{"formula": "IGZO", "sg": "P2/m", "case": "Sn_{Ga}-v_{Ga}, Ga and Zn ordered in rows, charge -1, spin 1/2, about C1 symmetry, nucleus: Zn with 4 O at 1.91 to 1.98 Å, 2.3 Å from the atom with the most spin", "xc": "PBEsol on HSE06 geometries", "remark": "this charge is never the stable one", "⁶⁷Zn quadrupolar coupling constant C_Q [MHz]": -10.5, "atomic spin population (Voronoi partitioning) [electrons]": 0.043}
{"formula": "wurtzite zinc oxide", "case": "v_{Zn}-H_{i}, charge +1, spin 1, about Cs symmetry, nucleus: Zn with 4 O at 1.94 to 2.02 Å, 2.02 Å from the atom with the most spin, mean of 2 alike", "xc": "r2SCAN on HSE06 geometries", "⁶⁷Zn quadrupolar coupling constant C_Q [MHz]": 11.9, "atomic spin population (Voronoi partitioning) [electrons]": 0.017}
{"formula": "diamond cubic silicon", "case": "Zn_{Si}-Fe_{i}, charge -1, spin 3/2, about C3v symmetry, nucleus: Zn with 4 Si at 2.29 to 2.42 Å and 1 Fe at 2.46 Å, part of the defect, 2.46 Å from the atom with the most spin", "xc": "PBEsol on HSE06 geometries", "⁶⁷Zn quadrupolar coupling constant C_Q [MHz]": -22.7, "atomic spin population (Voronoi partitioning) [electrons]": 0.099}